First-principles data

[HSE06+SOC] cubic PtAsP (P213): undoped conductivity over relaxation time (600 K) = 0.00023 ×10¹⁸ per Ω m s, undoped conductivity over relaxation time (900 K) = 0.017 ×10¹⁸ per Ω m s